Computed values

Calculations on aqueous [YF(OH)(H2O)6]⁺ (dodecahedral, singlet) with B3LYP-D4/C-PCM with no outer waters yield a maximum harmonic frequency ω_max of 3842 cm⁻¹.
With r²SCAN+rVV10, we obtain for Ta/N co-substituted polar orthorhombic HfO₂, Ta at 6.25% of the cation sublattice and N at 3.12% of the anion sublattice (stress-free, one quasi-random Hf30Ta2O62N2 cell) an average AIM (Bader) charge of Ta of 2.96 e, an average AIM (Bader) charge of Hf of 2.73 e, an average AIM (Bader) charge of O of -1.36 e and an average AIM (Bader) charge of N of -1.66 e.
Calculations on gaseous Al(O2CH) (name: (formato)aluminium) with ωB97M-V//ωB97X-D3(BJ) (remark: not checked against measurements; the ion is at best metastable) yield an EA (adiabatic, to the rearranged anion) of -0.04 eV and an anion VDE (rearranged anion structure) of 0.37 eV.
Calculations on t-Hf₀.₅Zr₀.₅O₂ (space group P42/nmc) co-doped with 12.5% Y and 6.25% Ge on cation sites plus 3.12% compensating V_O per O site (stress-free, one quasi-random Hf13Zr13Y4Ge2O62 cell) with r²SCAN+rVV10 (remark: the tetragonal cell is distorted, and is tetragonal only on average) yield an average dynamical charge of Y, Born (transverse) of 3.97 e, an average dynamical charge of Hf, Born (transverse) of 5.25 e, an average dynamical charge of Zr, Born (transverse) of 5.33 e, an average dynamical charge of Ge, Born (transverse) of 3.80 e and an average dynamical charge of O, Born (transverse) of -2.60 e.